Computed values

Si–N bond cleavage in Si(NH2)2F-N(SiH3)2 (silicon nitride cluster model) via acid hydrolysis with aqueous H3O⁺, 3 additional explicit H₂O, etchant at 1 mol L⁻¹, associative reaction path / ωB97M-V/C-PCM//B3LYP-D4 (remark: this method missed its lab check) / relative Gibbs energy of TS4 (Si-O bond forming, 25 °C, separated reactants = 0): -44.6 kJ mol⁻¹ / Gibbs free energy of the fourth intermediate (adduct) relative to the separated reactants at 25 °C: -56.7 kJ mol⁻¹ / G(TS5) − G(separated reactants) at 25 °C for the step with 3 H transfers: -3.9 kJ mol⁻¹ / Gibbs free energy of the fifth intermediate (adduct) relative to the separated reactants at 25 °C: -68.0 kJ mol⁻¹ / ΔG‡ of the Si-N bond-breaking transition state TS6 with respect to the separated reactants at 25 °C: -52.4 kJ mol⁻¹ / Gibbs free energy of the product complex relative to the separated reactants at 25 °C: -96.9 kJ mol⁻¹
copper solute at the Σ9 (221)[1-10] coincidence-site-lattice symmetric tilt boundary in bcc molybdenum, 0.89 nm² per solute atom / PBEsol (remark: the same calculation in r2SCAN missed its lab check) / minimum segregation energy over all sites, relative to a substitutional site in bulk Mo (negative if bound): -1.37 eV
pristine Ge(100) with tilted dimers in a p(2×2) arrangement, GeH4 adsorbed, lateral cell area: 1.28 nm² / r2SCAN+rVV10 / E_ads of the molecule (negative = bound): -0.40 eV
amorphous In-Ga-Zn oxide (In:Ga:Zn = 10:1:1), O atom (of a hydroxyl; neighbours In at 2.08 Å (which has 5 O), In at 2.20 Å (6 O), In at 2.58 Å (7 O); H at 0.990 Å; 0.99 Å from the defect) at interstitial H (charge -1; as a hydroxyl; nearest metals In at 2.6 Å, In at 2.7 Å, In at 2.7 Å, In at 2.8 Å and In at 2.9 Å) / HSE06 ΔSCF on r2SCAN geometries (remark: a learned potential made the glass; it may ionize in a larger cell; metals trap two of the electrons, and in HSE06 such forms are almost never as stable as charge +1; without the cell's charged background, about 0.2 eV higher per unit of positive charge) / oxygen 1s core-level binding energy minus its mean value in the film without defects: 0.40 eV
bixbyite indium oxide, Ca_In, charge -1, on the In site with 6 O at 2.18 Å, atom: In with 6 O at 2.14 to 2.26 Å, 3.4 Å from the defect / PBEsol ΔSCF on r2SCAN geometries (remark: such values missed their lab check, which had only other elements) / In 3d core-level shift relative to the same site in the perfect crystal: -0.40 eV / In 3d binding energy minus its site-averaged value in the defect-free lattice: -0.39 eV
reaction NiCl2* + SiH3* → NiCl* + SiH3Cl* on Ni-terminated δ-Ni2Si(100) (axes b < a < c) / rev-vdW-DF2 (remark: this method missed its lab check; further bonds break past the saddle) / Ea relative to separately adsorbed reactants: 1.07 eV
wurtzite AlN with In on 16.7% of the cation sites, with the dopants confined to every second basal plane, stress-free, Al40In8N48 cell, lowest unconstrained path found for polarization reversal in 48 formula units / HSE06 on r2SCAN+rVV10 geometries (remark: not checked against measurements) / ΔEsw (switching barrier): 91.5 meV per formula unit
IGZO in No. 10, nearest-neighbor Sn_In–Li_Zn pair, ordered-cation model, ground-state structure for each q / r2SCAN (remark: not checked against measurements) / lowest principal elastic dipole moment at charge 0 (positive sign: defect expands the lattice): -5.3 eV / intermediate eigenvalue of the elastic dipole tensor in charge state 0 (positive for lattice expansion): -4.8 eV / highest principal component of the elastic dipole tensor, P_max (charge state 0, positive for expansion of the host): -3.8 eV
clean (110) surface of tungsten, tetrakis(dimethylamido)hafnium adsorbed on a full inhibitor layer of trimethoxy(phenyl)silane (bound by SiPh(OMe)3 → SiC9H13O3* + ½ H2; 1.3 per nm²), less one molecule per cell,, lateral cell area: 1.48 nm² / transition-state theory on rev-vdW-DF2//r2SCAN+rVV10 (remark: not checked against measurements; with estimated vibrations) / Arrhenius activation energy of molecular desorption at 250 °C: 2.43 eV / log10 of the rate coefficient for molecular desorption in s⁻¹ at 150 °C: -5.3 / log10 of the rate coefficient for molecular desorption in s⁻¹ at 250 °C: 0.3 / log10 of the rate coefficient for molecular desorption in s⁻¹ at 350 °C: 4.0
bare RuAl(110), surface Ru atom (bonded to 6 Al and 4 Ru, and to Cl of the adsorbate; level with the adsorbate-free surface's top heavy atom; one of 2 alike) beside intact adsorbed MoO2Cl2, coverage 1.00 per nm² / r2SCAN ΔSCF on r2SCAN+rVV10 geometries (remark: its lab check passed, but had no case like this; partly dissociated, with a bond stretched by over 18%; its calibration, in a metal, may not carry over; at best metastable, as a reacted form is lower) / Ru 3d5/2 binding energy (referenced to the Fermi level, calibrated to one measured line): 278.57 eV
ferroelectric orthorhombic (Pca2_1) HfO2(001) sandwiched between RhAl(110) electrodes under short-circuit conditions, film: 8 cation layers, single domain, electrodes: CsCl-type RhAl strained to film, interfaces: abrupt, polarization reference: cubic fluorite / r2SCAN+rVV10 (remark: not checked against measurements) / P⊥(mid-film)/P⊥(bulk): 110 %
clean Pt(111) compared with amorphous SiO2 with an OH density of 4.1 nm⁻², initial uptake of Mo(C6H6)2 with no inhibitor, precursor partial pressure 10 Pa / transition-state theory on optB88-vdW//r2SCAN+rVV10 (no better than guessing on published processes) (remark: r2SCAN+rVV10 missed its lab check on sticking probabilities; first steps on ideal surfaces, not a film's selectivity; one patch of a glass that a learned potential made; the limits are for a further step that takes 1 s or no time; the slab has a lower form; this approach missed its lab check on selectivity; uptake on Pt(111) may be too high; uptake on SiO2 may be too low) / lower bound on log10(r_uptake on Pt(111) / r_uptake on SiO2) at 150 °C: 0.0 / lower bound on log10(r_uptake on Pt(111) / r_uptake on SiO2) at 250 °C: 0.5 / lower bound on log10(r_uptake on Pt(111) / r_uptake on SiO2) at 350 °C: 1.0 / log10(uptake rate on Pt(111) / uptake rate on SiO2) at 150 °C, upper limit: 3.4 / log10(uptake rate on Pt(111) / uptake rate on SiO2) at 250 °C, upper limit: 6.2 / log10(uptake rate on Pt(111) / uptake rate on SiO2) at 350 °C, upper limit: 8.1
polar orthorhombic (Pca21) ZrO2 with Ba on 3.12% of the cation sites and compensating vacancies on 1.56% of the O sites, (111) film at +2% biaxial strain, one quasi-random Zr31BaO63 cell, lowest unconstrained path found for polarization reversal in 32 formula units / r2SCAN+rVV10 / V‡ per cation site: 34.79 Å³ / calculated E_gap (at the transition state): 4.22 eV
B3 aluminum phosphide, Cu_Al, BTE-RTA, T = 300 K, q = -2, n_def = 1e20 cm⁻³, carrier-phonon scattering not included / PBEsol (partly with r2SCAN force constants) + T-matrix and Boltzmann transport (remark: the same calculation in r2SCAN missed its lab check on dopants that give free carriers; the defect's scattering is probably a little low) / frequency below which phonons contribute 50% of κL: 2.0 THz / phonon mean free path (MFP) at which cumulative κ reaches 50% of the total: 290 nm
alpha-alumina, Cr_Al, ground-state configuration in each charge state / HSE06 (remark: the supercell may bias an open shell's anisotropy; not checked against measurements) / Fermi level above EV at which the stable charge state changes between 0 and -1, for a hydrostatic volume change of -1.5%: 6.080 eV / Fermi level above EV at which the stable charge state changes between 0 and -1, for a hydrostatic volume change of +1.5%: 5.857 eV / CTL (0/-1) referenced to the valence band edge, -2% in-plane biaxial strain on (001): 6.168 eV / CTL (0/-1) referenced to the valence band edge, +2% in-plane biaxial strain on (001): 5.545 eV / (0/-1) charge transition level above the VBM at -1% strain under uniaxial stress along [100], most favorable defect orientation: 5.975 eV / (0/-1) charge transition level above the VBM at +1% strain under uniaxial stress along [100], most favorable defect orientation: 5.865 eV
a-InGaZnO (In:Ga:Zn = 2:1:2) with one O atom replaced by F, site: O, original bond lengths: O–Zn 2.03 and 2.08 Å, O–In 2.11 and 2.25 Å / HSE06 (remark: a learned potential made the glass; not checked against measurements; one site in one model; includes a lasting rearrangement of the glass) / (-1/+1) charge transition level below the CBM: -0.76 eV